First-principles data

DFT-r2SCAN run on Ni8 Si2 Zn1 (space group C2/m) finished: enthalpy of formation = -0.3 eV/atom
r2SCAN+rVV10 run on Cu7Si (space group Fm-3m) finished: average volume per atom = 11 Å³/atom